Computed values

Compound & Symmetry & System & Functional & r2SCAN BTE mode-averaged phonon linewidth normalized by frequency at 300 K [%] & Relative coherence contribution to the lattice thermal conductivity at 300 K (BTE, r2SCAN) [%] \\
\hline
vanadium(II) oxide & Pmmn & temperature: 300 & Boltzmann equation in r2SCAN & 0.68 & 0.32 \\